formula, symmetry, theory, result
C1 Cl1 Gd1 N2, P21/m, HSE06, calculated least direct gap 4.95 eV
ordered Hf0.5Ti0.5Zn2, F-43m, r²SCAN, colour CIELAB (L*) 78; colour CIELAB (a*) 3; colour CIELAB (b*) 5; colour CIELAB (C*) 6
As1 Te1, Fm-3m, r2SCAN+rVV10, colour CIELAB (L*) 98; colour CIELAB (a*) 1; colour CIELAB (b*) 0.00; colour CIELAB (C*) 1
C20H28AuS6, P-1, r2SCAN+rVV10, volume 10 Å³ per atom
Cl6 Na1 Pu1, Fm-3m, r2SCAN+U, magnetic moment 0.0 μB per atom
Ca1 F6 Sn2, C2/c, r2SCAN shifted to the HSE06 gap, onset of direct absorption at 1 per μm 4.58 eV; calculated onset above band gap 0.09 eV; onset of direct absorption at 10 per μm 4.70 eV; direct absorption at 589 nm 0.00 per μm; efficiency of an ideal solar cell 0.5 μm thick by direct absorption 0.0 %
ZnIn2CrF6, I4/mmm, r2SCAN+U, mean Bader basin volume (Zn) 8.5 Å³; mean Bader basin volume (In) 24.2 Å³; mean Bader basin volume (Cr) 10.4 Å³; mean Bader basin volume (F) 13.3 Å³
Ta6 V1 W1, I4/mmm, r²SCAN, states at Fermi level with spin-orbit coupling 0.91 per eV per atom; cohesive energy with spin-orbit coupling 7.20 eV/atom